Simulation summary

- HfSSe (P3m1): r²SCAN+D3(BJ) V/N 23.7 Å3/atom